## tetragonal RbMnP (P4/nmm, #129)
HSE06 results
calculated E_g^dir: 1.94 eV

## monoclinic PtSnO (P21, #4)
r2SCAN+rVV10 results
mean atomic volume: 15.1 Å³/atom